DFT results

At the r2SCAN meta-GGA level, the lutetium monosilicide–silicon(100) interface, with La segregation shows an interface energy of 0.74 J/m². According to r2SCAN meta-GGA, α-FeSi2 on Si(110), with segregated Mg has an interface energy of 1.06 J/m².